First-principles data

hydrogen interstitial near the heterointerface of an amorphous HfO2 film on amorphous InGa3Zn2O8, 3.3 Å into the amorphous InGa3Zn2O8 from interface 2, bonded to 1 O at charge +1, bonded to 1 O at charge -1, Fermi level at the VBM of amorphous InGa3Zn2O8, against H2 molecules by DFT-HSE06 (remark: one site in one model; includes a wider rearrangement of the stack; the H stays a proton, with its electrons on the stack's own atoms; not converged with the cell's size; not checked against measurements) → ΔEf, charge state -1 3.94 eV
gas-phase dissociative ionization e⁻ + AlMe2(iPr) → AlMe(iPr) + CH3⁺ + 2 e⁻ by ωB97M-V//ωB97X-D3(BJ) (remark: not checked against measurements) → thermochemical reaction threshold ΔE(0 K) 13.36 eV
amorphous Ga-Zn oxide (Ga:Zn = 1:2), O atom (bonded to 2 Ga and 1 Zn at 1.81 to 1.99 Å) (the higher in coupling of 2 such), defect-free, quenched sample 1 by LAK on r²SCAN geometries (remark: such values missed their lab check; a learned potential made the glass) → ¹⁷O C_Q 4.88 MHz
cubic Be1 Ti1 [Pm-3m], r2SCAN structure by DFT-PBEsol → ρ₀λ product (constant mean free path approximation) 32.8 ×10⁻¹⁶ Ω m²
BH2F/Rh(111) adsorption system by optB88-vdW//rev-vdW-DF2 (remark: the same calculation in rev-vdW-DF2 missed its lab check on binding energies; some starts fell apart, so it may be short-lived) → ΔG of adsorption at 200 °C and a pressure of 10 Pa, harmonic adsorbate model 0.77 eV, ΔG of adsorption at 300 °C and a pressure of 10 Pa, harmonic adsorbate model 0.94 eV, ΔG of adsorption at 400 °C and a pressure of 10 Pa, harmonic adsorbate model 1.12 eV
aqueous [Cu(C2H4NO2)2]⁻ ion, distorted T-shaped, singlet, ligand bound by 2 amine N and 1 carboxyl O; ligand, in any protonation state: glycinate by ωB97M-V/SMD//B3LYP-D4 with no outer waters → lowest Wiberg bond order from Cu to the ligand's amine N 0.24, highest Wiberg bond order from Cu to the ligand's amine N 0.25, WBI(Cu–O_carboxyl) 0.05
gas-phase DI channel e⁻ + RuBr2(CO)2 → 2e⁻ + RuBr(CO)2⁺ + Br by ωB97M-V//ωB97X-D3(BJ) (remark: not checked against measurements) → thermochemical reaction threshold ΔE(0 K) 10.90 eV
bare m-HfO2(001) surface, ordered monolayer of the phosphonic acid C11H25O3P (R-PO(OH)2 → RPO3H* + H*, R = undecyl, H* on a surface anion), 3.79 molecules per nm², 1 per cell by rev-vdW-DF2 (remark: this kind of calculation missed its lab check; includes a rearrangement of the surface) → monolayer thickness (top atom of the uncoated surface to top atom of the molecules, excluding H) 11.5 Å
hexagonal In1 N1 [P63mc], I1 stacking fault on (0001), under 2% tensile biaxial strain in the plane by PBEsol on r²SCAN geometries (remark: not checked against measurements) → fault energy per unit area 46.4 mJ/m²
wurtzite AlN [P63mc], interstitial O, charge -1, spin 1/2, about Cs symmetry, nucleus: Al with 4 N at 1.84 to 1.89 Å, 3.68 Å from the atom with the most spin, mean of 2 alike by DFT-HSE06 (remark: this charge is never the stable one; the isotropic part lacks core polarization) → smallest-magnitude principal component of A(²⁷Al) 0.13 MHz, aluminum-27 A-tensor principal value ranked second by magnitude 0.70 MHz, aluminum-27 A-tensor principal value with the largest magnitude 3.55 MHz
the Hf adatom on Al-terminated D022 Al3Hf(112), top atoms shifted to the lowest form found in the cut's own cell by DFT-r2SCAN (remark: not checked against measurements; its lowest form is Hf on Al's site plus Al adatom; a lower path may exist; no saddle was resolved above the path's highest minimum; the saddle point is unconfirmed; uses lower magnetic states in which it wasn't relaxed) → hop-rate prefactor along [11-1] (Vineyard, harmonic approximation) 39 THz, TS imaginary frequency, magnitude, [11-1] direction 0.9 THz
metathesis reaction NbF5 + SiH2Cl2 → NbHF4 + SiHCl2F in the gas phase by transition-state theory with Eckart tunneling on r²SCAN-D4//ωB97X-D3(BJ) (remark: not checked against measurements) → decadic logarithm of the reaction rate constant in cm³ per molecule per second at 100 °C in the high-pressure limit -23.2, decadic logarithm of the reaction rate constant in cm³ per molecule per second at 200 °C in the high-pressure limit -21.5, decadic logarithm of the reaction rate constant in cm³ per molecule per second at 300 °C in the high-pressure limit -20.3, decadic logarithm of the reaction rate constant in cm³ per molecule per second at 400 °C in the high-pressure limit -19.4
amorphous InGaZnO4 generated with a cooling rate of 270 K/ps, In atom (bonded to 6 O; 2.89 Å from the defect) at interstitial H (charge +1; as a hydroxyl; nearest metals Ga at 2.4 Å, Zn at 2.5 Å, Zn at 2.6 Å, In at 2.9 Å and Zn at 2.9 Å) by LAK on r²SCAN geometries (remark: such values missed their lab check, which had only other elements; a learned potential made the glass; includes a lasting rearrangement of the glass) → indium-115 quadrupolar coupling C_Q 247 MHz
reaction [Al(H2O)6]³⁺ + C6H4O2²⁻ ⇌ [Al(C6H4O2)(H2O)4]⁺ + 2 H2O in aqueous solution, ligand, in any protonation state: catecholate by ωB97M-V/C-PCM//B3LYP-D4 with no outer waters (remark: the same calculation in ωB97M-V/SMD missed its lab check) → log K for binding at 25 °C 57.5
Pt4 cluster on Mo(110), lowest form found, unreacted with the surface by DFT-PBEsol (remark: the same calculation in r2SCAN+rVV10 missed its lab check) → Eb = [n E_adatom/slab − E_cluster/slab − (n − 1) E_slab]/n 0.18 eV, reaction energy for cluster(N) → cluster(N−1) + isolated adatom, all adsorbed 0.32 eV, formation energy per atom relative to the bulk metal -0.66 eV, energy to split into supported clusters of 2 and 2 atoms 0.48 eV
amorphous phase of SiO2, reaction Si-O + HBr → Si-Br + H-O of one molecule with one Si-O bond, at one 1.62 Å bond picked for a low product, with the attacked Si bonded to 4 O, and the leaving O to 2 Si at an angle of 143° to the bond by r²SCAN+rVV10 (remark: this method missed its lab check on reaction energies; a learned potential made the glass) → ΔGr (T = 25 °C, pi = 1 bar for every gas) 0.26 eV, ΔGr (T = 400 °C, pi = 1 bar for every gas) 0.82 eV, ΔGr (T = 900 °C, pi = 1 bar for every gas) 1.53 eV
tetragonal (P42/nmc) ZrO2 doped with 12.5 at.% Te (cation basis), stress-free, one quasi-random Zr28Te4O64 cell by r²SCAN+rVV10 (remark: the tetragonal cell is distorted, and is tetragonal only on average) → density 6.123 g/cm3
hydroxylated wz-ZnO(0001) (5.6 μ-OH nm⁻²), Si atom (in C3H9Si; bonded to 3 C, and to O of the surface) of reacted SiMe3Cl (split into C3H9Si (on O) and Cl (on Zn)), coverage 0.92 per nm² by r²SCAN ΔSCF on r²SCAN+rVV10 geometries (remark: its lab check passed, but had no case like this; the slab has an unscreened polarization field; the slab's own field lowers the top's lines by roughly 0.2 eV against the substrate's; other products may be lower) → BE(Si 2p3/2) relative to E_vac of the surface prior to adsorption (single-line experimental calibration) 103.54 eV
IrF2 on the mixed aluminum/iridium-terminated IrAl (110) surface by rev-vdW-DF2 → net adsorbate charge (Bader partitioning of the electron density) -1.15 e, adsorption-induced work function change at a coverage of one adsorbate per 1.02 nm² -0.12 eV, highest unscaled harmonic adsorbate frequency ω_max 475 cm-1
cubic V [Im-3m], interstitial hydrogen diffusion, no tunneling by r²SCAN+rVV10 + harmonic transition-state theory on rescaled r²SCAN geometries and vibrations (remark: the same calculation in r2SCAN missed its lab check on activation energies; run without spin, though r2SCAN would give the crystal moments; rough, as the barrier is comparable to kT) → log₁₀[D(100 °C)/(m² s⁻¹)] -7.9, log₁₀[D(400 °C)/(m² s⁻¹)] -7.4, log₁₀[D(800 °C)/(m² s⁻¹)] -7.1, effective activation energy of diffusivity, −kB d(ln D)/d(1/T), at 400 °C 0.09 eV, common logarithm of the diffusion frequency factor D₀ in m²/s at 400 °C -6.7
OH⁻ formation via Zr atom loss upon electron attachment to gas-phase Zr(OH) by B2GP-PLYP-D3(BJ)//ωB97X-D3(BJ) (remark: not checked against measurements; spin-contaminated; an atom's spin-orbit lowering may be too small) → thermochemical reaction threshold ΔE(0 K) 3.43 eV
the gas-phase ion-pair formation e⁻ + AlH2(vinyl) → AlH(vinyl)⁺ + H⁻ + e⁻ by PBE0-D3(BJ)//ωB97X-D3(BJ) (remark: not checked against measurements) → thermochemical reaction threshold ΔE(0 K) 9.55 eV
Ga1 N1, vacancy-boron pair (V_Ga–B_Ga), charge -3, C1 symmetry, local vibrational mode: the 4th highest of 6 found about its light atoms, mostly of atoms other than the defect's B, in a phonon gap by DFT-r2SCAN (remark: its lab check passed, but had no case like this; the defect has a further local mode, which wasn't calculated; further local modes may be missing) → mode frequency (harmonic) 478 cm-1, harmonic local-mode frequency with boron-10 substituted for the defect's boron-11 atom 478 cm-1
amorphous In-Zn oxide (In:Zn = 1:5), O atom (bonded to 5 Zn; 3.61 Å from the defect) at interstitial H (charge -1; as a hydroxyl; nearest metals In at 2.3 Å, Zn at 2.4 Å, Zn at 2.5 Å, Zn at 2.5 Å and Zn at 2.6 Å) by DFT-r2SCAN (remark: such values missed their lab check; a learned potential made the glass; metals trap two of the electrons, and in HSE06 such forms are almost never as stable as charge +1; the sign means little, as η is near 1) → ¹⁷O C_Q -1.01 MHz, EFG tensor asymmetry 0.96